First-principles data

As8 Cs9 I6 Ta1 (211) surface (P4)
functional: r2SCAN+rVV10
remark: perhaps lowered by a distortion
γ_surf: 0.2 J/m²

Na2 O6 Ru1 Ta1 (011) surface (P2_1/c)
functional: r²SCAN
γ_surf: 1.1 J/m²

Al1 Mn3 Y2 (0001) surface (R-3m)
functional: r²SCAN
γ_surf: 1.4 J/m²

Bi1 In1 Se2 (511) surface (C2/m)
functional: r2SCAN+rVV10
remark: perhaps lowered by a distortion
γ_surf: 0.4 J/m²